When the As_Ga defect in wurtzite gallium(III) nitride (total magnetic moment 1 μB for q = +1 and 0 μB for q = 0) is calculated with HISS (remark: one charge is never the lowest (negative U); such values missed their lab check), the classical (Franck-Condon) emission energy for radiative electron capture at charge +1 is 0.09 eV, the vertical excitation energy from the defect level to the CBM, initial charge state 0 is 2.68 eV, the vertical emission energy for radiative capture of a hole by the defect in charge state 0 is 1.38 eV and the vertical photoionisation energy for hole release from charge state +1 is 3.97 eV.

When S on O's site in monoclinic ZrO2 (P21/c) (on the O site with 3 Zr neighbours at a mean 2.09 Å, net spin 1 μB at charge +1 and 0 μB at charge 0) is calculated with DD-r2SCAN (remark: it has rearranged away from the named sites; one charge is never the lowest (negative U); such values missed their lab check), the classical (Franck-Condon) emission energy for radiative electron capture at charge +1 is 2.61 eV and the vertical excitation energy from the defect level to the CBM, initial charge state 0 is 5.12 eV.

We ran HISS on the Cr_Hf defect in monoclinic hafnium dioxide (P21/c) (total magnetic moment 1 μB for q = +1 and 2 μB for q = 0) (remark: such values missed their lab check) and found that its classical (Franck-Condon) emission energy for radiative electron capture at charge +1 is 4.37 eV.

When interstitial Ru in alpha-Al2O3 (R-3c) (net spin 1 μB at charge +1 and 2 μB at charge 0) is calculated with HSE06 (remark: the spin is unsure; such energies were too low in their lab check), the classical (Franck-Condon) emission energy for radiative electron capture at charge +1 is 0.25 eV, the vertical excitation energy from the defect level to the CBM, initial charge state 0 is 3.51 eV, the vertical emission energy for radiative capture of a hole by the defect in charge state 0 is 4.61 eV and the vertical photoionisation energy for hole release from charge state +1 is 7.86 eV.

When the C_O defect in beta-gallia (O sublattice position coordinated by 3 Ga atoms, mean separation 1.91 Å, total spin magnetization 1 μB (charge state +3), 0 μB (charge state +2), metastable state of the +3 defect) is calculated with HSE06 (remark: it has rearranged away from the named sites; one charge is never the lowest (negative U); the host also self-traps holes; such energies were too low in their lab check), the vertical emission energy for radiative capture of a hole by the defect in charge state +2 is 0.33 eV and the vertical photoionisation energy for hole release from charge state +3 is 3.11 eV.

We ran DD-r2SCAN on the Re_Si defect in beta-trisilicon tetranitride (P63/m) (total magnetic moment 1 μB for q = 0 and 0 μB for q = -1) (remark: such values missed their lab check) and found that its classical (Franck-Condon) emission energy for radiative electron capture at charge 0 is 2.19 eV, its vertical excitation energy from the defect level to the CBM, initial charge state -1 is 3.58 eV, its vertical emission energy for radiative capture of a hole by the defect in charge state -1 is 3.37 eV and its vertical photoionisation energy for hole release from charge state 0 is 4.76 eV.

When the Zn_Si defect in quartz (silicon dioxide) (P3221) (total magnetic moment 2 μB for q = +2 and 1 μB for q = +1) is calculated with HSE06 (remark: it has rearranged away from the named sites; the same atoms are lower as another defect; the spin is unsure; such energies were too low in their lab check), the classical (Franck-Condon) emission energy for radiative electron capture at charge +2 is 6.22 eV and the vertical photoionisation energy for hole release from charge state +2 is 1.60 eV.

When the V_C-As_Si complex in 4H-carborundum (P63mc) (on the C h site and the Si h site, net spin polarization 1 μB in the +2 charge state and 0 μB in the +1 charge state) is calculated with HSE06 (remark: such energies were too low in their lab check), the classical (Franck-Condon) emission energy for radiative electron capture at charge +2 is 1.84 eV, the vertical excitation energy from the defect level to the CBM, initial charge state +1 is 2.73 eV, the vertical emission energy for radiative capture of a hole by the defect in charge state +1 is 0.41 eV and the vertical photoionisation energy for hole release from charge state +2 is 1.30 eV.

We ran DD-r2SCAN on the V_Si-C_Si complex in diamond cubic elemental silicon (total magnetic moment 0 μB for q = 0 and 1 μB for q = -1) (remark: the spin is unsure; may be a broken-symmetry spin state; such values missed their lab check) and found that its classical (Franck-Condon) emission energy for radiative electron capture at charge 0 is 0.42 eV, its vertical excitation energy from the defect level to the CBM, initial charge state -1 is 0.64 eV, its vertical emission energy for radiative capture of a hole by the defect in charge state -1 is 0.51 eV and its vertical photoionisation energy for hole release from charge state 0 is 0.73 eV.

When the V_C defect in cubic diamond (carbon) (total magnetic moment 0 μB for q = +2 and 1 μB for q = +1) is calculated with HISS (remark: such values missed their lab check), the classical (Franck-Condon) emission energy for radiative electron capture at charge +2 is 5.59 eV, the vertical excitation energy from the defect level to the CBM, initial charge state +1 is 5.85 eV, the vertical emission energy for radiative capture of a hole by the defect in charge state +1 is 0.17 eV and the vertical photoionisation energy for hole release from charge state +2 is 0.43 eV.

We ran r²SCAN on a vacancy of Zn in InGaZnO4 (P2/m) (with its cations ordered, net spin 0 μB at charge 0 and 1 μB at charge -1, in a metastable form at charge 0) (remark: one charge is never the lowest (negative U); may be a broken-symmetry spin state; such energies were too low in their lab check) and found that its classical (Franck-Condon) emission energy for radiative electron capture at charge 0 is 1.39 eV and its vertical photoionisation energy for hole release from charge state 0 is 0.40 eV.

We ran HSE06 on the V_Si defect in zincblende SiGe (F-43m) (alloy with ordered site occupancy, spin-only moment 1 μ_B at charge state +1, 0 μ_B at charge state 0) (remark: the spin is unsure; a lower electronic state was found; such energies were too low in their lab check) and found that its classical (Franck-Condon) emission energy for radiative electron capture at charge +1 is 0.77 eV and its vertical photoionisation energy for hole release from charge state +1 is 0.32 eV.